Simulation summary

[HSE06] indium arsenide, chromium-for-indium substitution, q = +1, 2 unpaired spins: Cr–As distance to the 4 nearest As neighbors = 2.49 angstrom, harmonic chromium–arsenic stretch constant for the 4 closest arsenic atoms = 4.6 eV/Å²
[r²SCAN+rVV10] GaF3(01-12) surface at a six-coordinate site, reaction Ga* + 3 F* + 2 Si(CH3)3(OCH3)(g) → Ga vacancy + GaF(OCH3)2(g) + 2 SiF(CH3)3(g) at a top Ga atom (originally bonded to 6 F), periodic surface cell, 2.01 nm² in area (remark: this method missed its lab check on which materials etch): ΔE_overall per atom removed = 4.04 eV
[optB88-vdW//rev-vdW-DF2] reaction dmbd* → CH3C(CH)C(CH2)CH3* + H* on Al/Ru-terminated RuAl(110), dmbd: 2,3-dimethylbutadiene (remark: the same calculation in rev-vdW-DF2 missed its lab check): E_a from the adsorbed reactant = 0.60 eV, transition-state energy referenced to the vapour-phase reactant = -1.57 eV
[ωB97M-V/C-PCM//B3LYP-D4] the aqueous cleavage of the Si-O bond of SiF3-OSi(OH)3 (a cluster model of SiO2) by HF2⁻, 6 further explicit waters, etchant at 1 mol/L, associative path (remark: this method missed its lab check; the change with temperature is unreliable): lg(k/s⁻¹) per bond from Eyring theory at 80 °C and c(etchant) = 1 mol/L = 8.7
[r2SCAN] gold (Fm-3m), sodium at a substitutional site (remark: not checked against measurements): dissolution energy of Na, referenced to bulk Na = -0.84 eV
[DD-r²SCAN] monoclinic zirconia (P2_1/c), complex of a nitrogen-for-oxygen substitution and a niobium-for-zirconium substitution, charge-state-specific ground-state geometry (remark: the pair may not be bound; the supercell may bias an open shell's anisotropy; not checked against measurements): lowest principal value of the force dipole tensor at defect charge q = -2, Fermi level at the top of the valence band (positive when it dilates the crystal) = 2.4 eV, middle principal elastic dipole moment at charge -2, Fermi level at VBM (sign convention: positive expands the crystal) = 2.8 eV, highest elastic dipole principal value for the defect with charge -2, Fermi level at the top of the valence band (expansion positive) = 12.7 eV
[PBEsol on HSE06 geometries] 4H-silicon carbide (P6_3mc), complex of a sulfur-for-carbon substitution and a missing silicon atom, 4H polytype, charge -1, spin 1/2, on the hexagonal site of C and the quasi-cubic site of Si, about C1 symmetry, nucleus: Si with 4 C at 1.84 to 1.91 Å, 1.84 Å from the atom with the most spin (remark: the isotropic part lacks core polarization): ²⁹Si Fermi contact term = 23.0 MHz, anisotropic HF interaction constant b for ²⁹Si (defined by A∥ = a + 2b) = 0.25 MHz
[PBEsol] hydroxylated α-Al2O3(0001), with 15.3 bridging OH per nm², band of the bend of OH bonded to two Al (the 2nd highest in wavenumber of 3 such; 2 modes per cell) at the reacting site before the step O-H* + Si(nPr)Cl3 → O-Si(nPr)Cl2* + HCl, 1.4 nm² cell (remark: not checked against measurements; less sure, as it couples to atoms that were held): infrared intensity per cell for polarization perpendicular to the surface = 6.0 km/mol
[HSE06 (partly with r²SCAN force constants) + T-matrix and Boltzmann transport] C (Fd-3m), La on C's site, neutral, 1 unpaired electron, 1e20 defects/cm³ (remark: the same calculation in r2SCAN missed its lab check; leaves out scattering by the defect's spin or reorientation; rough, as its electronic state depends on the k-points; the force constants are rough): avg. phonon-defect scattering rate (ΔM only, f = 4 THz) = 9.3 ns⁻¹, avg. phonon-defect scattering rate (ΔM only, f = 6 THz) = 240 ns⁻¹, avg. phonon-defect scattering rate (ΔM only, f = 8 THz) = 710 ns⁻¹, avg. phonon-defect scattering rate (ΔM only, f = 12 THz) = 96 ns⁻¹, avg. phonon-defect scattering rate (ΔM only, f = 16 THz) = 59 ns⁻¹, avg. phonon-defect scattering rate (ΔM only, f = 24 THz) = 75 ns⁻¹
[HSE06 ΔSCF on r²SCAN+rVV10 geometries] hydroxyl-covered monoclinic HfO2(001) with a bridging OH density of 7.6 × 10¹⁴ cm⁻², surface Hf atom (bonded to 6 O, and to O of the adsorbate; 1.0 Å below the adsorbate-free surface's top heavy atom) beside intact adsorbed hexafluoroacetylacetone (enol), surface concentration Γ = 0.95 nm⁻² (remark: its lab check passed, but had no case like this; its calibration, in a metal, may not carry over; at best metastable, as a reacted form is lower; less sure for a transition metal in a compound): binding energy E_b of the hafnium 4f7/2 level with respect to the vacuum level of the surface without adsorbates (calibrated to one measured line) = 21.38 eV
[r²SCAN+rVV10] RuAl(110)/FE-Hf0.5Zr0.5O2(001) (Pca2_1)/RuAl(110) junction at zero bias (short circuit), 8 cation planes thick, ordered alloy, CsCl-type RuAl strained to fit the film, abrupt single-domain model, polarization counted from cubic fluorite, with 1 O added for each outermost cation at its top interface, polarized away from the top interface, at the interface that the polarization points toward (remark: not checked against measurements; an electrode reconstructed; the film reconstructed here): d_int (last cation plane of the film to first plane of the electrode) = 2.43 angstrom, buckling of the first electrode layer = 0.51 angstrom, net Bader charge on the half of the electrode adjacent to the interface = -0.16 e/nm², average Bader charge of the film's outermost O atoms = -1.37 e, largest outward offset of the film's O from its terminal cation layer = 0.94 angstrom
[r2SCAN] amorphous InGaZnO_x (In/Ga/Zn molar ratio 2/3/1), O atom (bonded to 2 In and 1 Ga; 3.58 Å from the defect) at an O vacancy (charge +2; the missing O was bonded to 1 In and 2 Ga; nearest metals Ga at 2.3 Å, Ga at 2.4 Å, In at 2.6 Å, Zn at 2.8 Å and Ga at 3.1 Å) (remark: not checked against measurements; a learned potential made the glass; includes a lasting rearrangement of the glass; without the cell's charged background, about 0.2 eV higher per unit of positive charge; with the core hole its sign may differ): O 1s BE shift (initial state only) vs. mean O BE of the defect-free film = -0.54 eV, initial-state contribution to the O 1s binding energy shift, referenced to the same atom with no defect present = 0.03 eV
[harmonic transition-state theory on rev-vdW-DF2] I elimination from adsorbed SiI2OCH3 to adsorbed SiIOCH3 on Si-terminated ZrSi2(021) (lattice axes c < a < b) (remark: this method missed its lab check on barriers): log10(k_f/s⁻¹) at 200 °C = 11.1, log10(k_f/s⁻¹) at 300 °C = 11.4, log10(k_f/s⁻¹) at 400 °C = 11.7, 300 °C reverse rate constant per site at unit coverages, log10(k/s⁻¹) = 4.9
[harmonic transition-state theory on optB88-vdW//rev-vdW-DF2] the reaction HI* → H* + I* on Ir(111) precovered with 2.9 CH2CHCH2 per nm², 1.03 nm² cell (remark: the same calculation in rev-vdW-DF2 missed its lab check on clean surfaces' barriers; an adsorbed state may be short-lived; no saddle, as the path falls straight to the products): log10(k_f/s⁻¹) at 200 °C = 12.2, log10(k_f/s⁻¹) at 300 °C = 12.4, log10(k_f/s⁻¹) at 400 °C = 12.5
[harmonic transition-state theory on RPBE//rev-vdW-DF2] reaction RhO(MeCp)* → RhO* + (MeCp)* on Rh(100) (remark: a bond is so stretched that an adsorbate may be little more than its pieces): log10(k_f/s⁻¹) at 200 °C = 5.0, log10(k_f/s⁻¹) at 300 °C = 6.3, log10(k_f/s⁻¹) at 400 °C = 7.2
[HSE06 band edges on the r²SCAN+rVV10 line-up] tetragonal KNbO3(001) thin film (space group P4mm) with vanadium (001) top and bottom electrodes shorted together, 17 cation planes thick, ending in KO, bcc V strained to fit the film, started as one domain, polarity named as it started (remark: this method missed its lab check; the electrode is strained by up to 5.8%; the film split into two opposed domains, so its polarization and field are only means; sensitive to the k-mesh; carriers spilled into the film in r2SCAN+rVV10, so barriers and fields reflect a pinned band edge, not the interface; rough, as the potential in the film isn't linear): electron SBH at the interface on the tail side of the polarization vector = -0.23 eV, Φ_n (P pointing toward the interface) = -0.23 eV, Schottky barrier for holes Φ_Bp (P away from the contact) = 3.10 eV, p-type SBH (polarization into the interface) = 3.11 eV
[r²SCAN with half a core hole] amorphous InGaZnO_x (In/Ga/Zn molar ratio 3/2/1), O atom (of a hydroxyl; neighbours Ga at 1.93 Å (which has 4 O), In at 2.33 Å (6 O), In at 2.60 Å (6 O); H at 0.973 Å; 0.97 Å from the defect) at interstitial H (charge +1; as a hydroxyl; nearest metals Ga at 2.4 Å, Zn at 2.7 Å, In at 2.7 Å, Ga at 2.8 Å and In at 3.2 Å), 1 eV line broadening, absolute energy scale set by the measured peak of ZnO (remark: such values missed their lab check; a learned potential made the glass): O K-edge absorption onset at a cross section of 0.25 Mb = 533.98 eV, O K-edge XAS centroid (528–548 eV) = 539.67 eV, energy of the 1st of 2 peaks in the oxygen K-edge X-ray absorption spectrum = 538.8 eV, E_peak (O K-edge XAS, 2nd of 2 peaks) = 546.3 eV
[RPBE] silver, vacancy-mediated magnesium diffusion on the silver sublattice, path: the lowest for long-range travel (remark: the same calculation in PBEsol missed its lab check): ΔV_m (> 0 if the migration barrier rises under compression) = 3.9 Å³, biaxial strain sensitivity of the activation energy for migration, (111) plane, tension positive, signed minimum over orientations = -24 meV/%, highest slope of migration energy vs. tensile biaxial strain in the (111) plane among hop orientations = -17 meV/%, min. dE_m/dε over orientations (uniaxial stress ∥ [100], tensile ε > 0) = -45 meV/%, max. dE_m/dε over orientations (uniaxial stress ∥ [100], tensile ε > 0) = 19 meV/%
[PBEsol at r²SCAN's lattice] zinc blende GeSi, complex of a carbon-for-silicon substitution and a hydrogen interstitial, ordered alloy, charge state 0, C_3v symmetry: H-C bond distance at the defect in the 64-site cell with one k-point = 1.125 angstrom
[optB88-vdW on rev-vdW-DF2 geometries] clean Cu(110), ordered monolayer of the amine C6H7N (R-NH2 → RNH2*, R = phenyl) (remark: this kind of calculation missed its lab check): optimal packing density among 3.19, 3.72 and 4.46 (lowest energy per molecule) = 3.19 molecules/nm²
[r²SCAN-D4/SMD//B3LYP-D4] Si-Si oxidation step for Si in NH3/H2O2/H2O solution (cluster model: Si(SiH3)3-SiH3), 3 extra waters included explicitly, relative to the preassociated etchant at 1 M, multistep oxidation path (remark: this method missed its lab check; the vibrations don't confirm a saddle): relative Gibbs energy of TS1 (Si-O formation, 25 °C, separated reactants taken as zero) = 59.4 kJ/mol
[r²SCAN+rVV10] one Sr atom on free-standing monolayer 1T-TiS2 with one S vacancy in the upper face, at the transition state for passing through: deformation energy of the sheet = 4.76 eV
[rev-vdW-DF2] pristine (0001) surface of hexagonal La2O3, ordered monolayer of C6H6O (R-OH → RO* + H*, R = phenyl, H* on a surface anion), grafting density 2.99 molecules/nm², 2 per simulation cell (remark: this kind of calculation missed its lab check; includes a rearrangement of the surface): height of the monolayer's topmost atom above that of the uncoated surface, excluding hydrogen atoms = 4.5 angstrom
[r²SCAN+rVV10] rock-salt PbSe (Fm-3m), C on Pb's site: Bader charge on C for defect charge state q = +2 = -0.59 e, Bader charge on C for defect charge state q = +1 = -0.58 e